[r²SCAN] PbSi₃C₂Ge₂ (Amm2): crystal density = 5.576 g/cc, mean nearest-neighbour distance = 2.095 Å, unit cell dimension a = 3.803 Å, unit-cell edge length b = 6.507 Å, unit-cell edge length c = 11.09 Å, mean bond length between the Pb site and its 2 nearest neighbours = 2.319 Å
[r²SCAN] In2BAlN4 (I-4): crystal density = 6.009 g/cc, mean nearest-neighbour distance = 1.790 Å, unit cell dimension a = 4.581 Å, unit-cell edge length c = 8.520 Å, mean bond length between the B site and its 4 nearest neighbours = 1.616 Å
[PBEsol] wurtzite CdSe (P63mc): crystal density = 5.671 g/cc, mean nearest-neighbour distance = 2.629 Å, unit cell dimension a = 4.296 Å, unit-cell edge length c = 7.012 Å, mean bond length between the Se site and its 4 nearest neighbours = 2.630 Å [experiment: density 5.66 g/cm³ (cadmoselite, wurtzite type, X-ray density), a = 6.05 Å]
[PBEsol] PbHg₄SeTe₄ (R3m): crystal density = 7.495 g/cc, mean nearest-neighbour distance = 2.800 Å, unit cell dimension a = 4.560 Å, unit-cell edge length c = 59.02 Å, mean bond length between the Hg site and its 4 nearest neighbours = 2.789 Å
[PBE+D3(BJ)] Se (Pbam): crystal density = 5.628 g/cc, mean nearest-neighbour distance = 2.477 Å, unit cell dimension a = 4.125 Å, unit-cell edge length b = 8.375 Å, unit-cell edge length c = 2.698 Å, d_min(Se–any atom) = 2.477 Å [experiment: Se (phase not stated): density 4.79 g/cm³ (one of several solid forms)]
[PBE+D3(BJ)] V₂Ti₂S₇Se (P3m1): crystal density = 3.996 g/cc, mean nearest-neighbour distance = 2.384 Å, unit cell dimension a = 3.280 Å, unit-cell edge length c = 22.34 Å, mean bond length between the Ti site and its 6 nearest neighbours = 2.392 Å
[PBEsol] pyrite-type NiS2 (Pa-3), +2% biaxial strain in the (001) plane: crystal density = 4.745 g/cc, mean nearest-neighbour distance = 2.151 Å, distance from nickel to the closest atom in its first coordination shell = 2.283 Å, maximum distance from Ni to its first-shell neighbors = 2.370 Å, εzz (z normal to the (001) plane) = -1.780 % [experiment: unstrained NiS2 (Pa-3): density 4.435 g/cm³ (300 K)]
[PBE] Sb₂AlP₂As (P3m1): crystal density = 3.697 g/cc, mean nearest-neighbour distance = 2.526 Å, unit cell dimension a = 3.883 Å, unit-cell edge length c = 14.02 Å, mean bond length between the Sb site and its 4 nearest neighbours = 2.971 Å
[PBEsol] MoPt2-type WPt₂: crystal density = 21.23 g/cc, mean nearest-neighbour distance = 2.718 Å, unit cell dimension a = 2.759 Å, unit-cell edge length b = 3.940 Å, unit-cell edge length c = 8.261 Å, mean bond length between the W site and its 12 nearest neighbours = 2.762 Å
[r²SCAN] TiNbO₄ (I4̄m2): crystal density = 4.569 g/cc, mean nearest-neighbour distance = 1.997 Å, unit cell dimension a = 3.906 Å, unit-cell edge length c = 9.757 Å, d_min(Nb–any atom) = 1.995 Å
[r²SCAN] ZrSi7C8 (Pm): crystal density = 3.607 g/cc, mean nearest-neighbour distance = 1.897 Å, unit cell dimension a = 5.433 Å, unit-cell edge length b = 3.133 Å, unit-cell edge length c = 10.38 Å, lattice parameter β (conventional cell) = 90.07 °
[PBE] Zn₆GaSb (P6̄m2): crystal density = 6.655 g/cc, mean nearest-neighbour distance = 2.750 Å, unit cell dimension a = 6.348 Å, unit-cell edge length c = 4.174 Å, mean bond length between the Zn site and its 12 nearest neighbours = 2.969 Å